Computed values

We ran r²SCAN+rVV10 on rev-vdW-DF2 geometries on an ordered monolayer of the phosphonic acid C4H11O3P (R-PO(OH)2 → RPO3* + H2, R = butyl) on (110) face of bare tungsten (3.54 molecules/nm², 1 per cell) (remark: this kind of calculation missed its lab check; such changes were mostly too negative) and found that its WF shift vs. uncoated substrate is -1.62 eV.
We ran r²SCAN+rVV10 on rev-vdW-DF2 geometries on an ordered monolayer of the thiol C11H24OS (R-SH → RS* + ½ H2, R = 11-hydroxyundecyl) on (111) face of bare copper (4.55 molecules/nm², 1 per cell) (remark: this kind of calculation missed its lab check; without the metal adatoms that real thiolates bind; such changes were mostly too negative) and found that its WF shift vs. uncoated substrate is -0.83 eV.
When an ordered monolayer of the amine C12H27N (R-NH2 → RNH2*, R = dodecyl) on (110) face of bare molybdenum (4.77 molecules/nm², 1 per cell) is calculated with r²SCAN+rVV10 on rev-vdW-DF2 geometries (remark: this kind of calculation missed its lab check; such changes were mostly too negative), the WF shift vs. uncoated substrate is -2.85 eV.
When an ordered monolayer of the phosphonic acid C6H6F9O3P (R-PO(OH)2 → RPO3H* + H*, R = 1H,1H,2H,2H-perfluorohexyl, H* on a surface anion) on bare (0001) surface of α-Al2O3 (2.56 molecules/nm², 1 per cell) is calculated with rev-vdW-DF2 (remark: this kind of calculation missed its lab check; such changes were mostly too negative; protons moved, so the layer isn't quite the equation's product; includes a rearrangement of the surface), the work function shift ΔΦ on coating (vacuum-level step, excluding band bending) is 0.47 eV.
We ran rev-vdW-DF2 on an ordered monolayer of the thiol C12H23F3S (R-SH → RS* + H*, R = 12,12,12-trifluorododecyl, H* on a surface anion) on bare monoclinic HfO2(001) substrate (3.79 molecules/nm², 1 per cell) (remark: this kind of calculation missed its lab check; such changes were mostly too negative) and found that its work function shift ΔΦ on coating (vacuum-level step, excluding band bending) is 1.36 eV.
We ran r²SCAN+rVV10 on rev-vdW-DF2 geometries on an ordered monolayer of the alcohol C8H18O (R-OH → RO* + H*, R = octyl, H* on a surface anion) on bare monoclinic WO3(001) substrate (3.69 molecules/nm², 2 per cell) (remark: this kind of calculation missed its lab check; such changes were mostly too negative; protons moved, so the layer isn't quite the equation's product) and found that its work function shift ΔΦ on coating (vacuum-level step, excluding band bending) is -1.83 eV.
We ran rev-vdW-DF2 on an ordered monolayer of the alkyne C6H10 (R-C≡CH → RCC* + ½ H2, R = butyl) on clean TiN(100) surface (3.2 molecules/nm², 2 per cell) (remark: this kind of calculation missed its lab check; such changes were mostly too negative) and found that its WF shift vs. uncoated substrate is 0.73 eV.
When an ordered monolayer of the aminosilane C12H29NSi (O-H* + R-SiMe2(NMe2) → O-SiMe2R* + HNMe2, R = octyl) on hydroxylated α-quartz SiO2(0001) (9.7 geminal silanols/nm²) (2.44 molecules/nm², 2 per cell) is calculated with optB88-vdW on rev-vdW-DF2 geometries (remark: this kind of calculation missed its lab check; such changes were mostly too negative), the work function shift ΔΦ on coating (vacuum-level step, excluding band bending) is -0.99 eV.
We ran BEEF-vdW on rev-vdW-DF2 geometries on an ordered monolayer of the phosphonic acid C10H6F17O3P (R-PO(OH)2 → RPO3H* + ½ H2, R = 1H,1H,2H,2H-perfluorodecyl) on (110) face of bare tantalum (3.26 molecules/nm², 1 per cell) (remark: this kind of calculation missed its lab check; such changes were mostly too negative) and found that its WF shift vs. uncoated substrate is -1.74 eV.
We ran r²SCAN+rVV10 on rev-vdW-DF2 geometries on an ordered monolayer of the silanetriol C4H12O3Si (O-H* + R-Si(OH)3 → O-Si(OH)2R* + H2O, R = butyl) on β-Si3N4(0001) terminated with 6.0 OH nm⁻² and 6.0 NH nm⁻² (2 molecules/nm², 1 per cell) (remark: this kind of calculation missed its lab check; such changes were mostly too negative; the silanes aren't cross-linked) and found that its work function shift ΔΦ on coating (vacuum-level step, excluding band bending) is -0.35 eV.
We ran r²SCAN+rVV10 on rev-vdW-DF2 geometries on an ordered monolayer of the thiol C11H24S (R-SH → RS* + ½ H2, R = undecyl) on (111) face of bare gold (3.92 molecules/nm², 2 per cell) (remark: this kind of calculation missed its lab check; without the metal adatoms that real thiolates bind; such changes were mostly too negative; without the herringbone reconstruction) and found that its WF shift vs. uncoated substrate is -1.34 eV.
When an ordered monolayer of the alkyne C8H6 (Si-H* + R-C≡CH → Si-CH=CHR*, R = phenyl) on H-terminated Si(111) (one H per surface Si atom) (3.13 molecules/nm², 2 per cell) is calculated with r²SCAN+rVV10 on rev-vdW-DF2 geometries (remark: this kind of calculation missed its lab check; such changes were mostly too negative), the work function shift ΔΦ on coating (vacuum-level step, excluding band bending) is -0.83 eV.
When an ordered monolayer of the carboxylic acid C13H23F3O2 (R-COOH → RCOO* + ½ H2, R = 12,12,12-trifluorododecyl) on (0001) face of bare ruthenium (3.17 molecules/nm², 1 per cell) is calculated with r²SCAN+rVV10 on rev-vdW-DF2 geometries (remark: this kind of calculation missed its lab check; such changes were mostly too negative), the WF shift vs. uncoated substrate is -0.21 eV.
We ran r²SCAN+rVV10 on rev-vdW-DF2 geometries on an ordered monolayer of the sulfonic acid C12H26O3S (R-SO3H → RSO3* + H*, R = dodecyl, H* on a surface anion) on clean anatase TiO2(101) surface (3.45 molecules/nm², 2 per cell) (remark: this kind of calculation missed its lab check; such changes were mostly too negative) and found that its work function shift ΔΦ on coating (vacuum-level step, excluding band bending) is -0.49 eV.
When an ordered monolayer of the alkyne C10H18 (R-C≡CH → RCC* + ½ H2, R = octyl) on (0001) face of bare cobalt (5.44 molecules/nm², 2 per cell) is calculated with rev-vdW-DF2 (remark: this kind of calculation missed its lab check; such changes were mostly too negative), the WF shift vs. uncoated substrate is -1.47 eV.
We ran optB88-vdW on rev-vdW-DF2 geometries on an ordered monolayer of the phosphonic acid C11H25O4P (R-PO(OH)2 → RPO3H* + H*, R = 11-hydroxyundecyl, H* on a surface anion) on clean Cu2O(111) surface (3.23 molecules/nm², 1 per cell) (remark: this kind of calculation missed its lab check; such changes were mostly too negative; a non-stoichiometric surface may be more stable; includes a rearrangement of the surface) and found that its work function shift ΔΦ on coating (vacuum-level step, excluding band bending) is -0.84 eV.
When an ordered monolayer of the phosphonic acid C6H7O3P (R-PO(OH)2 → RPO3H* + H*, R = phenyl, H* on a surface anion) on bare monoclinic ZrO2(-111) substrate (4.51 molecules/nm², 2 per cell) is calculated with rev-vdW-DF2 (remark: this kind of calculation missed its lab check; such changes were mostly too negative), the work function shift ΔΦ on coating (vacuum-level step, excluding band bending) is -1.27 eV.
When an ordered monolayer of the thiol C2H6S (R-SH → RS* + ½ H2, R = ethyl) on (111) face of bare silver (5.56 molecules/nm², 2 per cell) is calculated with rev-vdW-DF2 (remark: this kind of calculation missed its lab check; without the metal adatoms that real thiolates bind; such changes were mostly too negative), the WF shift vs. uncoated substrate is -0.62 eV.